First-principles data

compound; system; theory; net charge of the reacting Cl atom from Bader analysis of the transition state [e]; net charge of the reacting Si atom from Bader analysis of the transition state [e]
α-cristobalite SiO₂(101) with single silanols (one OH per surface Si) at 4.9 per nm²; "reaction O-SbCl2* + Sb(SiMe3)3 → O-SbCl(Sb(SiMe3)2)* + SiMe3Cl (ligand swap with a co-reactant; following O-H* + SbCl3 → O-SbCl2* + HCl; the grafted Sb is bonded to one O of the surface), in-plane supercell area 1.63 nm²"; r2SCAN+rVV10; -0.72; 2.67